Neutral interstitial hydrogen (H$_{i}$) in CsMnCl$_{3}$ (Pm$\bar{3}$m) (30-atom cell) was studied in r²SCAN, where its net spin moment of the cell equals 1 μB and its largest spin moment on one atom equals 4.515 μB.